1. Rb2V2O5 (C2/m): r2SCAN+rVV10 magnetic moment 0.00 μB/atom
2. Tl3YI6 (R3): r2SCAN+rVV10 volume 44.8 Å³/atom
3. monoclinic Rb2KNaS4 (No. 5): r2SCAN+rVV10 density 2.51 g/cm³, energy above competing phases 68 meV/atom, cohesive energy 3.04 eV/atom
4. Co2ZrTl (Fm-3m): r2SCAN computed band gap 0.00 eV
5. triclinic Fe3V2O10 (No. 2), element: Fe: r2SCAN range of the isomer shifts of ⁵⁷Fe's sites 0.34 mm/s, quadrupole splitting of ⁵⁷Fe 1.05 mm/s
6. rhombohedral NaVTeO6 (No. 146): r2SCAN density 4.87 g/cm³, energy above competing phases 134 meV/atom, cohesive energy 4.46 eV/atom
7. orthorhombic LiAgS (No. 70): r2SCAN density 4.32 g/cm³, energy above competing phases -6 meV/atom, cohesive energy 3.29 eV/atom
8. monoclinic SrV3S6 (No. 12): r2SCAN formation energy -1.42 eV/atom
9. monoclinic LaNF (No. 12): r2SCAN+rVV10 computed least direct gap 1.07 eV
10. Ca10Mn2N7 (P-3m1): r2SCAN volume 20.0 Å³/atom
11. orthorhombic rubidium tantalate (No. 38): PBEsol magnetic moment 0.00 μB/atom
12. rhombohedral Rb2CuInCl6 (No. 166): r2SCAN+rVV10 volume 25.7 Å³/atom